Computed values

compound & case & theory & remark & mean differential reaction energy over the range from zero to this coverage [eV] \\
\hline
monolayer H-terminated Si(111) (one H per top Si atom) after adsorbing 0.9 HF molecules per nm² & reaction HF(g) → HF(surface, split or whole), lateral cell area of 1.15 nm² & rev-vdW-DF2//r2SCAN+rVV10 & r2SCAN+rVV10 missed its lab check on metals; a rebuilt layer, which a real surface needn't reach & -0.44 \\
initially bare Si0.5Ge0.5(100), with buckled dimers (p(2×2)), after adsorbing 6.5 Br per nm² & reaction Br(g) → Br(surface), lateral cell area of 1.23 nm² & r2SCAN+rVV10 & this method missed its lab check on metals; one random arrangement of the alloy & -3.37 \\